DFT results

crystal	space group	method	calculated band gap [eV]
Hg2Tl2Se	R-3m	HSE06 hybrid DFT	0.00
C₄H₄N₄O	No. 14	HSE06 hybrid DFT	4.77
CaCoAsO₄F	No. 15	HSE06 hybrid DFT	4.41
VSc₃O₆	No. 148	GW (G0W0 from r²SCAN)	2.22
AlSr	No. 59	r2SCAN meta-GGA	0.00
MoURbO₆	No. 74	HSE06 hybrid DFT	0.27
Mg3MoN4	C2/m	GW (G0W0 from r²SCAN)	3.14
CoCaBaF₆	No. 163	r²SCAN+U	4.08